Computed values

Formula & System & Method & Remark & Reverse activation barrier from the separately adsorbed products [eV] \\
\hline
CH$_3$* → CH$_2$* + H* on CH$_3$-precovered Mo(110) (7.1 CH$_3$/nm²) & lateral cell area: 1.12 nm² & optB88-vdW//rev-vdW-DF2 & the same calculation in rev-vdW-DF2 missed its lab check on clean surfaces' barriers; the layer rearranges into a higher form than its reference, and a lower one may exist & 0.92 \\